DFT results

Mg2Cd8S6TeSe3 (Pm) by HSE06 hybrid DFT → enthalpy of mixing ΔH_mix from the R3m end members MgCd₄S₃Se₂ and MgCd₄S₃Te₂ 4.740 meV/atom